First-principles data

1. Pb₃P₄O₁₃ (space group P1̄, triclinic): DFT (r2SCAN) electron effective mass at 13° from the c axis 0.64 m0, effective mass of electrons at an angle of 7° to [11̄0] 0.99 m0, effective mass of electrons at an angle of 25° to [111] 1.3 m0
2. Ca₄AgAu₃ (space group I4/mmm, tetragonal): DFT (r2SCAN) formation energy per atom -0.68 eV/atom
3. zinc oxysulfate (space group Cmcm, orthorhombic): DFT (r2SCAN) avg. Bader vol. (Zn) 9.8 Å3, avg. Bader vol. (S) 3.5 Å3, avg. Bader vol. (O) 15.1 Å3
4. TlIn₂IO₈ (space group Cmmm, orthorhombic): hybrid DFT (HSE06) theoretical band gap 1.61 eV
5. SrSnS₂ (space group Pmn2₁, orthorhombic): r²SCAN+rVV10 modulus of rigidity (G) 26.9 GPa, Young's modulus E 68.0 GPa, Poisson coefficient 0.27, calculated density 4.29 g cm⁻³, bulk modulus 47.9 GPa, universal anisotropy index A^U 1.5
6. RbPb (space group I4₁/acd, tetragonal): DFT (r2SCAN) Bader partial charge averaged over Rb sites 0.71 e, Bader partial charge averaged over Pb sites -0.71 e
7. NaNpBr₅ (space group C2/c, monoclinic): r²SCAN+rVV10 shifted to the HSE06 gap refractive index (589 nm, 54° from c) 1.87, nb(589 nm) 1.98, 589 nm refractive index along an indicatrix axis inclined at 29° to a 1.99
8. RbAgInF₆ (space group C2, monoclinic): r²SCAN shifted to the HSE06 gap long-wavelength limit of the optical refractive index n∞ 1.47, high-frequency relative permittivity 2.16, refractive index at a wavelength of 589 nm 1.49, zero-frequency electronic birefringence Δn(0) 0.113, Δn(589 nm) 0.134, Abbe number Vd 23
9. TiCoIrGa (space group F4̄3m, cubic): DFT (r2SCAN) (remark: metallic, and in good metals electrons carry most of the heat) B/G ratio 2.38, longitudinal acoustic velocity 5.37 km/s, transverse speed of sound 2.79 km/s, average elastic wave velocity vm 3.12 km/s, Debye temperature TD 390 K, κ_min 1.1 W m-1 K-1
10. TiNbCu₂Ge₄ (space group P4mm, tetragonal): DFT (r2SCAN) occupation n_3d per Ti atom 3.1, normalized first moment of the occupied Ti 3d projected density of states about EF -1.88 eV, occupation n_4d per Nb atom 4.5, normalized first moment of the occupied Nb 4d projected density of states about EF -2.67 eV, occupation n_3d per Cu atom 9.7, normalized first moment of the occupied Cu 3d projected density of states about EF -3.56 eV
11. Ni2CoTi3(PO4)6 (space group P1): r²SCAN+U Bader partial charge averaged over Ni sites 1.47 e, Bader partial charge averaged over Co sites 1.53 e, Bader partial charge averaged over Ti sites 2.48 e, Bader partial charge averaged over P sites 3.90 e, Bader partial charge averaged over O sites -1.47 e
12. CsPbF₅ (space group Imma, orthorhombic): DFT (r2SCAN) NN Pb–F separation 2.03 angstrom, NN Cs–F separation 3.01 angstrom
13. Mn₂NiRhN (space group P4/mmm, tetragonal): DFT (r2SCAN) occupation n_3d per Mn atom 5.5, normalized first moment of the occupied Mn 3d projected density of states about EF -2.83 eV, occupation n_3d per Ni atom 8.7, normalized first moment of the occupied Ni 3d projected density of states about EF -1.90 eV, occupation n_4d per Rh atom 8.6, normalized first moment of the occupied Rh 4d projected density of states about EF -1.98 eV
14. TiNi4Ga (space group C2/m): DFT (r2SCAN) modulus of rigidity (G) 68.6 GPa, Young's modulus E 184 GPa, Poisson coefficient 0.34, calculated density 8.34 g cm⁻³, bulk modulus 194 GPa, universal anisotropy index A^U 1.5
15. La₃YSe₄ (space group Cmmm, orthorhombic): r²SCAN+rVV10 NN Y–Se separation 2.91 angstrom, NN La–Se separation 3.00 angstrom
16. SmBi₃S₆ (space group P2₁/m, monoclinic): r²SCAN+rVV10 shifted to the HSE06 gap refractive index at 589 nm normal to the ab plane 3.54, nb(589 nm) 3.58, n (E ∥ a, λ = 589 nm) 3.64
17. Mg₂Rh₅ZnP₂ (space group P4/mbm, tetragonal): DFT (r2SCAN) N(EF) 0.26 per eV per atom
18. Zr₂VPd (space group P4/mmm, tetragonal): DFT (r2SCAN) occupation n_4d per Zr atom 3.1, normalized first moment of the occupied Zr 4d projected density of states about EF -1.94 eV, occupation n_3d per V atom 3.9, normalized first moment of the occupied V 3d projected density of states about EF -1.41 eV, occupation n_4d per Pd atom 9.2, normalized first moment of the occupied Pd 4d projected density of states about EF -3.86 eV
19. Zr3N4 (space group Pnma): DFT (r2SCAN) avg. Bader vol. (Zr) 10.8 Å3, avg. Bader vol. (N) 13.6 Å3
20. LaTh₃Bi₄ (space group Cmmm, orthorhombic): r²SCAN+rVV10 Drude plasma frequency 3.91 eV, root-mean-square Fermi velocity 5.54 ×10⁵ m/s, product of resistivity and mean free path 18.5 ×10⁻¹⁶ Ω m², lowest free-carrier plasma energy 3.88 eV, maximum plasma energy ħω_p 3.95 eV, best-axis ρλ 18.0 ×10⁻¹⁶ Ω m²
21. K₂SrPaTe₄ (space group P2/m, monoclinic): r²SCAN+rVV10 Pa spin moment magnitude (with SOC) 0.89 Bohr magnetons, net spin magnetic moment including spin–orbit interaction 0.93 μB per formula unit
22. C₉H₁₁NOS (space group P1̄, triclinic): r²SCAN+rVV10 B/G ratio 2.13, longitudinal acoustic velocity 3.61 km/s, transverse speed of sound 1.94 km/s, average elastic wave velocity vm 2.17 km/s, Debye temperature TD 307 K, κ_min 0.94 W m-1 K-1
23. LaTiSbO₆ (space group P312, trigonal): DFT (r2SCAN) bulk modulus B 145 GPa
24. LuCoGa₅ (space group P4/mmm, tetragonal): DFT (r2SCAN) NN Co–Ga separation 2.43 angstrom, closest Ga–Ga contact distance 2.55 angstrom, NN Lu–Ga separation 2.92 angstrom
25. D03-ordered Fe₃Co: DFT (r2SCAN) log-log slope of magnetic moment versus volume 0.45, bulk modulus 199 GPa
26. TaPt3Cu (space group C2/c): DFT (r2SCAN) density of states at the Fermi level with spin-orbit coupling 0.47 per eV per atom, SOC-corrected cohesive energy 5.91 eV/atom
27. La₆AgIn (space group I4/mmm, tetragonal): DFT (r2SCAN) occupation n_5s per In atom 1.1, normalized first moment of the occupied In 5s projected density of states about EF -5.53 eV, occupation n_5p per In atom 2.0, normalized first moment of the occupied In 5p projected density of states about EF -1.49 eV
28. Ni₂InGe (space group P2₁/m, monoclinic): DFT (r2SCAN) elastic stiffness constant C46 -11.3 GPa
29. SrMnAgP (space group P4/nmm, tetragonal): DFT (r2SCAN) theoretical band gap 0.00 eV
30. MnPt₂Ag (space group P4/mmm, tetragonal): DFT (r2SCAN) principal EFG component Vzz at the Mn site -2.21 ×10²¹ V/m², quadrupole asymmetry parameter for manganese 0.15, Mn NQCC (absolute value) 17.6 MHz, highest pure quadrupole resonance frequency of manganese 5.26 MHz, principal EFG component Vzz at the Ag site -3.11 ×10²¹ V/m², quadrupole asymmetry parameter for silver 0.22
31. TaNb₁₂Ir₃ (space group Pmmm, orthorhombic): DFT (r2SCAN) 5d-projected local density of states at the Fermi level per eV per tantalum atom 1.01, 4d-projected local density of states at the Fermi level per eV per niobium atom 0.67, 5d-projected local density of states at the Fermi level per eV per iridium atom 0.32
32. Ta₂CrRh (space group P4/mmm, tetragonal): DFT (r2SCAN) 5d-projected local density of states at the Fermi level per eV per tantalum atom 0.66, 3d-projected local density of states at the Fermi level per eV per chromium atom 0.42, 4d-projected local density of states at the Fermi level per eV per rhodium atom 0.79